First-principles data

With r2SCAN+rVV10, we obtain for TlHSO4 in P2_1/c a formation energy of -1.35 eV per atom.

Calculations on In2NaF7 in Cmmm with r2SCAN meta-GGA yield a mean Bader charge (Na) of 0.95 e, a mean Bader charge (In) of 2.24 e and a mean Bader charge (F) of -0.78 e.

With r2SCAN meta-GGA, we obtain for Pb2InAuCa4 in R-3m a colour CIELAB (L*) of 85, a colour CIELAB (a*) of 3, a colour CIELAB (b*) of 11 and a colour CIELAB (C*) of 12.

Calculations on Ba5PbS6 in C2/m with HSE06 hybrid DFT yield a calculated least direct gap of 3.27 eV, a calculated band gap with spin-orbit coupling of 3.04 eV and a calculated least direct gap with spin-orbit coupling of 3.25 eV.

Calculations on SnRh4Ti3 in Pmma with r2SCAN meta-GGA yield a formation energy of -0.76 eV per atom.

With r2SCAN+rVV10, we obtain for ScCsGeS3 in P2_1/m a calculated band gap of 1.40 eV.

With r2SCAN meta-GGA, we obtain for Nb2Ta4C3P3 in C2/c a states at Fermi level with spin-orbit coupling of 0.31 per eV per atom and a cohesive energy with spin-orbit coupling of 7.17 eV/atom.

Calculations on SnZrSe3 in Pnma with r2SCAN + spin-orbit coupling yield a valence spin splitting of 0.00 meV, a valence spin splitting coefficient α of 0.00 eV Å, a conduction spin splitting of 0.00 meV and a conduction spin splitting coefficient α of 0.00 eV Å.